Ru2Si (Pnma), 0.2 at.% excess Si / PBEsol + dilute-defect thermodynamics (remark: the same calculation in r2SCAN missed its lab check on diffusion in compounds; a lower path may exist) / effective activation energy for diffusion along b via the Ru antisite-vacancy pair at 300 °C (formation + migration): 8.76 eV / effective activation energy for diffusion along b via the Si antisite-vacancy pair at 300 °C (formation + migration): 2.50 eV / Q2V,eff (∥ b, 300 °C), E_f,2V + Em,2V: 6.08 eV / apparent activation energy for b-axis diffusion at 300 °C, Si interstitial mechanism, formation plus migration: 3.28 eV